Calculated properties

With DFT-HSE06, we obtain for rhombohedral HgZn3Se3S [R3m] a computed lowest direct bandgap of 1.73 eV and a computed band gap with SOC of 1.60 eV.